Calculated properties

Cr<sub>2</sub>C (R-3m, No. 166), (11-20) slab, 6.9 Å thick layer | WC (remark: doubtful) | work function Φ: 4.03 eV
Na<sub>2</sub>AgTlF<sub>6</sub> (R3, No. 146), lead-on-thallium substitution, 1 in every 4 substituted | WC | net spin magnetisation per cell: 1 Bohr magnetons | maximum local spin moment: 0.196 Bohr magnetons
Mo<sub>2</sub>CoNi (I4/mmm, No. 139), (100) slab, 7.4 Å thick layer | PBEsol | N(E) within ~0.2 eV of E<sub>F</sub>: 0.938 states/eV per atom | electron spin polarization in an energy window around E<sub>F</sub>: 0.31 % | maximum local spin moment: 0.535 Bohr magnetons
RhPd (P3m1, No. 156), (11-20) slab, 8.1 Å thick layer | optB88-vdW | calculated E<sub>g</sub>: 0.00 eV
scheelite-type ScVO<sub>4</sub> (I4<sub>1</sub>/a, No. 88), (001) slab, 7.9 Å thick layer | HSE06 | electron affinity (EA): 4.86 eV
InAl<sub>3</sub>AsSb<sub>3</sub> (Cm, No. 8), (010) slab, 6.5 Å thick layer | LDA | electron affinity (EA): 4.93 eV
Sc<sub>4</sub>CN (C2/m, No. 12), (010) slab, 8.1 Å thick layer | r2SCAN | work function Φ: 3.10 eV
Sc<sub>2</sub>TiSnN (P4/mmm, No. 123), arsenic-on-nitrogen substitution, 1 in every 6 substituted | r2SCAN | N(E) within ~0.4 eV of E<sub>F</sub>: 0.828 states/eV per atom
La<sub>5</sub>As<sub>4</sub>Bi (R-3m, No. 166), (11-20) slab, 8.7 Å thick layer | PBEsol | electron affinity (EA): 3.14 eV
In7GaAs5Sb3 (R3m), neutral As interstitial, 48-atom cell, from the pure elements | HSE06 (remark: doubtful: it includes the strain energy of another functional's geometry) | formation enthalpy: 2.54 eV
Hf<sub>6</sub>PtP<sub>2</sub> (P-62m, No. 189), (10-10) slab, 12.7 Å thick layer | PBEsol | work function Φ: 3.94 eV
Ga5AlN6 (C222), neutral F interstitial, 24-atom cell, from the pure elements | vdW-DF (remark: doubtful: it includes the strain energy of another functional's geometry) | formation enthalpy: 1.97 eV
KZn4P3 (11-20) surface (No. 166), 4.0 Å thick film | r2SCAN | IP: 4.37 eV
Ca5Ge3 (I4/mcm), neutral He interstitial, 32-atom cell, Ge-rich | OFR2 (remark: doubtful: it includes the strain energy of another functional's geometry) | formation enthalpy: 0.49 eV
La<sub>4</sub>P<sub>4</sub>SeS<sub>3</sub> (Pmn2<sub>1</sub>, No. 31) | PBEsol | harmonic mean of the directional hole effective masses: 2.437 m0 | mixing energy relative to LaPS and LaPSe in the Pnma structure: 4.217 meV atom⁻¹
triclinic Sr<sub>2</sub>MgMoO<sub>6</sub>, chlorine-on-oxygen substitution (site 1 of 3), 1 in every 24 substituted | DD-RSH-CAM (remark: doubtful) | net spin magnetisation per cell: 1 Bohr magnetons
InGa<sub>4</sub>BAs<sub>6</sub> (P-4m2, No. 115), neutral arsenic vacancy defect (next to 2 B and 2 Ga), 24-atom simulation cell, with respect to the elemental phases | PET-OMat-S (machine-learned potential) | formation enthalpy: 2.91 eV
CuPtSb (F-43m, No. 216), neutral copper vacancy defect, periodic cell with 24 atoms | r2SCAN | N(E) within ~0.4 eV of E<sub>F</sub>: 0.477 states/eV per atom
Pd<sub>4</sub>Te (P-42<sub>1</sub>c, No. 114), (001) slab, 8.6 Å thick layer | vdW-DF2 | N(E) within ~0.2 eV of E<sub>F</sub>: 0.809 states/eV per atom
Bi<sub>3</sub>SeS<sub>3</sub> (P2<sub>1</sub>/m, No. 11), arsenic-on-selenium substitution, 1 in every 4 substituted | r2SCAN+D3(BJ) | N(E) within ~0.4 eV of E<sub>F</sub>: 0.293 states/eV per atom
LiNi<sub>2</sub>IO<sub>6</sub> (R3, No. 146), neutral nickel vacancy defect (site 1 of 2), 40-atom simulation cell, with respect to the elemental phases | r2SCAN | formation enthalpy: 4.13 eV
Mg<sub>4</sub>Y<sub>3</sub>Cu<sub>2</sub>, slab cut parallel to the (001) plane, approximately 8 Å thick, indexed in the ordered unit cell, with Lu on the outermost Y sites | WC | work function Φ: 2.59 eV
CsKAg<sub>2</sub>F<sub>6</sub> (I422, No. 97) | PBEsol | atomic volume: 16.6 Å3/atom
TiTaNb<sub>2</sub>N<sub>4</sub> (P4mm, No. 99) | PET-OMat-S (machine-learned potential) | E<sub>f</sub>: -1.17 eV per atom